First-principles data

Crystal & Symmetry & Functional & Bulk modulus [GPa] \\
\hline
Y2Au & Pnma & r2SCAN & 67 \\
monoclinic CuIn$_5$Te$_8$ & C2, No. 5 & r2SCAN & 27 \\
orthorhombic La$_2$ZrSe$_5$ & Pnma, No. 62 & r2SCAN & 66 \\
tetragonal Ti$_5$CoSb$_2$ & I4/mcm, No. 140 & r2SCAN & 118 \\
orthorhombic Rb$_3$GaSb$_2$ & Ibam, No. 72 & r2SCAN+rVV10 & 15 \\
orthorhombic K$_2$PdSe$_2$ & Immm, No. 71 & r2SCAN & 32 \\
monoclinic Ga$_5$As$_3$Te$_3$ & Cm, No. 8 & r2SCAN+rVV10 & 52 \\
monoclinic BiCu$_4$Al$_7$O$_{16}$ & P2/m, No. 10 & r2SCAN+U & 181 \\
tetragonal Nb$_4$W$_5$ & I4/mmm, No. 139 & r2SCAN & 250 \\
orthorhombic TiCuGe & Pnma, No. 62 & r2SCAN & 148 \\
hexagonal ScFe$_3$Si$_2$ & P6/mmm, No. 191 & r2SCAN & 152 \\
triclinic ordered Ga$_{1.75}$Al$_{0.25}$O$_3$ & P$\bar{1}$, No. 2 & r2SCAN+rVV10 & 188 \\
triclinic La$_{11}$V$_4$O$_{26}$ & P1, No. 1 & r2SCAN+U & 92 \\
trigonal Hf$_2$N$_2$S & P$\bar{3}$m1, No. 164 & r2SCAN+rVV10 & 182 \\
Co4Ir & I4/m & r2SCAN & 218 \\
HfHS & R-3m & r2SCAN+rVV10 & 54 \\